DFT results

## Ta5Nb3Mn4In4 in I4mm
MACE-MPA-0 (machine-learned potential) results
K$_0$: 122 GPa

## ordered ZnTe$_{0.5}$Se$_{0.5}$ in P4mm
rVV10 results
K$_0$: 26 GPa